Simulation summary

At the transition-state theory on HSE06-D3(BJ)//r2SCAN+rVV10 level, the reaction O-H* + Ru(tmm)(CO)3 → O-Ru(CO)3(tmm·H)* (Ru(tmm)(CO)3 = tricarbonyl(trimethylenemethane)ruthenium) at a full inhibitor layer of butanethiol (bound by BuSH + OH* → C4H9S* + H2O; 3.3 per nm²) on amorphous HfO2 with 6.7 OH per nm² (1.19 nm² cell, gas at 10 Pa) (remark: not checked against measurements; from a constrained structure, not a true saddle; one patch of a glass that a learned potential made; the true top may be higher; with estimated vibrations) shows a log10 of the rate constant from the adsorbed state in s⁻¹ at 250 °C of -13.3.

According to transition-state theory on rev-vdW-DF2//r2SCAN+rVV10, the reaction O-H* + Ru(tmm)(CO)3 → O-Ru(CO)3(tmm·H)* (Ru(tmm)(CO)3 = tricarbonyl(trimethylenemethane)ruthenium) at a full inhibitor layer of methanesulfonic acid (bound by MeSO3H + OH* → CH3SO3* + H2O; 0.7 per nm²) on SiOCH model surface of methylated a-SiO2 (2.8 Si-CH3/nm², 1.4 OH/nm²) (1.45 nm² cell, gas at 10 Pa) (remark: not checked against measurements; one patch of a glass that a learned potential made; the slab may have a lower form; with estimated vibrations) has a log10 of the rate constant from the adsorbed state in s⁻¹ at 250 °C of -10.0.

At the transition-state theory on rev-vdW-DF2//r2SCAN+rVV10 level, the reaction [C4H9S]* + AlMe2(OiPr) → Me* + [C4H9S]AlMe(OiPr)* (AlMe2(OiPr) = isopropoxodimethylaluminium) at a full inhibitor layer of butanethiol (bound by BuSH → C4H9S* + ½ H2; 5.7 per nm²), less one molecule per cell, on Ru (0001), bare (1.57 nm² cell, gas at 10 Pa) (remark: not checked against measurements; from a constrained structure, not a true saddle; the top may be a constrained point on the way into the layer; with estimated vibrations) shows a log10 of the rate constant from the adsorbed state in s⁻¹ at 250 °C of 8.6.

At the transition-state theory on HSE06-D3(BJ)//r2SCAN+rVV10 level, the reaction HfCp(NMe2)3 → Hf(C5H5)(NMe2)2* + NMe2* (opening one of the surface's Si-N bonds; HfCp(NMe2)3 = (cyclopentadienyl)tris(dimethylamido)hafnium) on amorphous Si3N4 with 4.3 F and 4.3 NH per nm² (1.16 nm² cell, gas at 10 Pa) (remark: r2SCAN+rVV10 missed its lab check on sticking probabilities; a higher saddle may lie on the way; crowded by its periodic images; its edge-sharing tetrahedra may be unusually reactive; one patch of a glass that a learned potential made; the adsorbed molecule has a nearly broken bond; the saddle covers only part of the step; the slab has a lower form; with estimated vibrations) shows a log10 of the rate constant from the adsorbed state in s⁻¹ at 250 °C of 9.5.

According to transition-state theory on optB88-vdW//r2SCAN+rVV10, the reaction HfCp(NMe2)3 → C11H22HfN3* + H* (by C-H scission; HfCp(NMe2)3 = (cyclopentadienyl)tris(dimethylamido)hafnium) at a full inhibitor layer of pyrrole (bound by pyrrole → C4H4N* + ½ H2; 4.7 per nm²) on W (110), bare (1.48 nm² cell, gas at 10 Pa) (remark: not checked against measurements; with estimated vibrations) has a log10 of the rate constant from the adsorbed state in s⁻¹ at 250 °C of -8.9.

At the transition-state theory on rev-vdW-DF2//r2SCAN+rVV10 level, the reaction O-[C4H12NSi]* + HfCl4 → O-HfCl3* + [C4H12NSi]Cl at a full inhibitor layer of bis(dimethylamino)dimethylsilane (bound by SiMe2(NMe2)2 + H* → SiC4H12N* + C2H7N; 3.1 per nm²) on OH-terminated amorphous Ta2O5 (4.7 OH nm⁻²) (1.27 nm² cell, gas at 10 Pa) (remark: not checked against measurements; one patch of a glass that a learned potential made; the slab has a lower form; with estimated vibrations) shows a log10 of the rate constant from the adsorbed state in s⁻¹ at 250 °C of -6.8.

According to transition-state theory on ωB97M-V//r2SCAN+rVV10, the reaction O-H* + Ru(tmm)(CO)3 → O-Ru(CO)3(tmm·H)* (Ru(tmm)(CO)3 = tricarbonyl(trimethylenemethane)ruthenium) at a full inhibitor layer of aniline (bound by aniline + OH* → C6H6N* + H2O; 4.5 per nm²) on OH-terminated amorphous Al2O3 (7.2 OH nm⁻²) (1.11 nm² cell, gas at 10 Pa) (remark: not checked against measurements; from a constrained structure, not a true saddle; one patch of a glass that a learned potential made; the slab has a lower form; with estimated vibrations) has a log10 of the rate constant from the adsorbed state in s⁻¹ at 250 °C of -70.3.

At the transition-state theory on rev-vdW-DF2//r2SCAN+rVV10 level, the reaction Mo(cht)(CO)3 → Mo(cht)(CO)2* + CO* (Mo(cht)(CO)3 = tricarbonyl(cycloheptatriene)molybdenum) at a full inhibitor layer of butanethiol (bound by BuSH → C4H9S* + ½ H2; 5.6 per nm²) on bare TiN(100) surface (1.78 nm² cell, gas at 10 Pa) (remark: not checked against measurements; from a constrained structure, not a true saddle; its electronic state is in doubt; the reference layer relaxed to a lower form; with estimated vibrations) shows a log10 of the rate constant from the adsorbed state in s⁻¹ at 250 °C of -59.5.

At the transition-state theory on rev-vdW-DF2//r2SCAN+rVV10 level, the reaction Mo(PhEt)2 → Mo(PhEt)* + PhEt* (Mo(PhEt)2 = bis(ethylbenzene)molybdenum) at a full inhibitor layer of butanal (bound by butanal → C4H7O* + ½ H2; 5.9 per nm²) on Mo (110), bare (1.54 nm² cell, gas at 10 Pa) (remark: not checked against measurements; a surface atom is drawn up, over an unknown barrier; from a constrained structure, not a true saddle; with estimated vibrations) shows a log10 of the rate constant from the adsorbed state in s⁻¹ at 250 °C of -69.7.